DFT results

r2SCAN+rVV10 gives Pca2₁ ZrO2 with Gd on 3.12% and Nb on 3.12% of the cation sites (stress-free, one quasi-random Zr30GdNbO64 cell) (remark: not checked against measurements) a direction-averaged optical permittivity of 5.09.